DFT results

* rhombohedral InGa4NAs4 [R3m, No. 160], neutral N monovacancy (V_N), 40-atom cell: SCAN+rVV10 (remark: doubtful: the moment doesn't fit the electron count, so bands are partly filled on this k-mesh) net spin moment of the cell 0.777 μB, largest spin moment on one atom 0.064 μB
* tetragonal FeCoPt2 [I4/mmm, No. 139]: SOGGA11 density of states within about 0.4 eV of the Fermi level 0.974 states/eV per atom, spin polarisation near the Fermi level -47.79 %, largest spin moment on one atom 3.000 μB